Computed values

crystal & symmetry & case & theory & remark & surface energy [J/m2] \\
\hline
orthorhombic Ta₂W & No. 69 & (1 0 0) facet, thickness t = 6.4 Å & EAM (force field) & - & 2.53 \\
monoclinic LaYO₃ & No. 11 & (0 1 0) facet, thickness t = 3.7 Å & DFT-LDA & - & 1.19 \\
trigonal CdZnTe₂ & No. 156 & (112̄0) facet, thickness t = 8.8 Å & DFT (PBEsol) & - & 0.23 \\
monoclinic ZnSnO₃ & No. 12 & (0 0 1) facet, thickness t = 12.0 Å & MACE-MPA-0 (machine-learned potential) & - & 0.61 \\
orthorhombic W₂MoSi₆ & No. 21 & (0 0 1) facet, thickness t = 19.8 Å & r2SCAN meta-GGA & doubtful: it includes the strain energy of another functional's geometry & 2.13 \\
trigonal MgCdZn₂S₄ & No. 156 & (112̄0) facet, thickness t = 6.0 Å & PET-MAD-S 1.6 (machine-learned potential) & - & 0.52 \\
rhombohedral In₅As₂Sb₃ & No. 160 & (112̄0) facet, thickness t = 6.7 Å & r2SCAN meta-GGA & - & 0.48 \\
monoclinic HfVO₄ & No. 4 & (0 0 1) facet, thickness t = 9.9 Å & r2SCAN meta-GGA & doubtful: it includes the strain energy of another functional's geometry & 2.66 \\